| crystal | symmetry | functional | result |
|---|---|---|---|
| RuB | P63/mmc | r2SCAN meta-GGA | lowest principal value of ρe-ph at 300 K from r2SCAN with any correction for spin-orbit interaction 13.67 μΩ-cm |
| ScSeS | P-1 | r2SCAN meta-GGA | compression modulus 57 GPa |
| NbZr2GaO8 | I-42m | r2SCAN meta-GGA | hydrostatic charge constant (dh) 0.0 pC/N; maximum shear-mode piezoelectric charge coefficient 156.1 pC/N; maximum thickness-shear electromechanical coupling coefficient k² 56.1 % |
| NaSbTeO6 | Pnn2 | r²SCAN+rVV10 | cell volume per atom 12.5 Å3/atom |